DFT results

## HgZnGeS$_4$ [I-4]
an optimally tuned hybrid with spin-orbit coupling results
calculated band gap: 2.71 eV

## TlAsTe$_2$ [Cc]
HSE06 hybrid DFT results
calculated band gap: 1.31 eV
experiment: TlAsTe2 (amorphous): optical gap 0.62 eV (300 K)